First-principles data

We ran r2SCAN+U on CaU₃Ti₈O₂₄ (calcium uranium titanium oxide) (space group P-1, triclinic) and found that its energy separation between the spin-up and spin-down valence band maxima is 1.89 eV and its width of the fully spin-polarized energy window above the CBM is 0.37 eV. We ran r2SCAN on Pd2Cu5Ag2 (space group C2/m) and found that its ħω_p (intraband, unscreened) is 6.44 eV, its minimum principal-axis bare plasma energy ħω_p,min is 5.97 eV, its −Re(ε)/Im(ε) at a wavelength of 633 nm is 0.74, its total solar absorptance of an opaque surface is 29 %, its visible light transmittance of a 10 nm film is 33 % and its bandwidth of hyperbolic dispersion is 0.00 eV. When GdVO₄ (gadolinium vanadium oxide) (space group P4/nbm, tetragonal) is calculated with r2SCAN, the mn* parallel to the (001) plane is 1.7 mₑ and the me* along c is 1.1 mₑ. When the Mg-Ag-Al compound MgAg₃Al (space group P2₁/c, monoclinic) is calculated with r2SCAN, the Vzz(Mg) is -0.23 ×10²¹ V/m², the quadrupole asymmetry parameter for magnesium is 0.77, the absolute value of the nuclear quadrupole coupling constant of magnesium is 1.10 MHz, the highest nuclear quadrupole resonance frequency of magnesium is 0.302 MHz, the Vzz(Al) is 0.57 ×10²¹ V/m² and the quadrupole asymmetry parameter for aluminum is 0.91. We ran r2SCAN on LaInF₆ (lanthanum indium fluoride) (space group Fm-3m, cubic) and found that its mean Bader effective charge QB of La is 2.41 e, its mean Bader effective charge QB of In is 2.24 e and its mean Bader effective charge QB of F is -0.78 e. We ran r2SCAN on the La-Au-Ga compound LaAu₃Ga₄ (space group P4/mmm, tetragonal) and found that its mean Bader effective charge QB of La is 1.69 e, its mean Bader effective charge QB of Au is -1.18 e and its mean Bader effective charge QB of Ga is 0.47 e. We ran r2SCAN on RbTlO₂ (rubidium thallium oxide) (space group R-3m, rhombohedral) and found that its 2p-projected electron count per O site in the occupied bands is 5.0 and its oxygen 2p band centre (filled states only, valence band top at zero) is -1.39 eV. We ran r2SCAN shifted to the HSE06 gap on the Li-Y-Au-Al compound LiYAuAl (space group F-43m, cubic) and found that its long-wavelength refractive index is 4.43, its high-frequency dielectric constant ε∞ is 19.7, its refractive index at 589 nm is 4.02, its threshold energy for direct absorption of 1 per micrometer is 1.41 eV, its calculated onset–gap separation (E_onset − E_gap) is 1.00 eV and its threshold energy for direct absorption of 10 per micrometer is 1.44 eV. When LiRa₄Bi₃O₁₂ (lithium radium bismuth oxide) (space group Im-3m, cubic) is calculated with r2SCAN, the mean Bader effective charge QB of Li is 0.93 e, the mean Bader effective charge QB of Ra is 1.64 e, the mean Bader effective charge QB of Bi is 2.54 e and the mean Bader effective charge QB of O is -1.26 e. When the V-Mo-Ru compound V₆Mo₃Ru (space group P2₁/m, monoclinic) is calculated with r2SCAN, the calculated band gap is 0.0 eV. We ran r2SCAN+rVV10 on In2CrTe4 (space group P-3m1) and found that its mean Bader effective charge QB of In is 0.76 e, its mean Bader effective charge QB of Cr is 0.95 e and its mean Bader effective charge QB of Te is -0.62 e. When AlB2-type YB₂ is calculated with r2SCAN, the reflectance dip wavelength is 430 nm and the reflectance R(λ_dip) is 29 %. When the Sc-Zr-Rh compound Sc₃ZrRh (space group C2/m, monoclinic) is calculated with r2SCAN, the m(Zr) is -0.03 Bohr magnetons. We ran r2SCAN on YNi₂GaSi (yttrium nickel gallium silicide) (space group P4/nmm, tetragonal) (remark: metallic, and in good metals electrons carry most of the heat) and found that its electronic thermal conductivity κe at 300 K estimated using the Wiedemann-Franz law is 33 W/m-K, its K/μ is 2.44, its longitudinal elastic wave velocity (vl) is 5.67 km s⁻¹, its shear sound velocity is 2.91 km s⁻¹, its average sound velocity is 3.26 km s⁻¹, its θ_Debye is 392 K and its minimum lattice contribution to the thermal conductivity is 1.0 W/m-K. We ran r2SCAN on the Sr-Au-Ga compound Sr₈AuGa₂ (space group Cm, monoclinic) and found that its D(EF) with spin-orbit interaction is 0.65 per eV per atom. We ran r2SCAN+rVV10 on Cs₃BeCl₅ (cesium beryllium chloride) (space group I4/mcm, tetragonal) and found that its CBM effective mass is 0.40 mₑ.